Calculated properties

formula & space group & expt. & method & ΔHf [eV/atom] \\
\hline
CaY3ON3 & P4/mmm & - & r²SCAN & -2.3 \\
monoclinic UO₂Cl & C2/m & UO2Cl (phase not stated): formation enthalpy -1169.4 kJ/mol (298 K) & r²SCAN+rVV10 & -3.1 \\
orthorhombic Na₅CsS₃ & Amm2 & - & r²SCAN & -1.2 \\
tetragonal Pt₂ThP₂ & P4/nmm & - & r²SCAN & -1.0 \\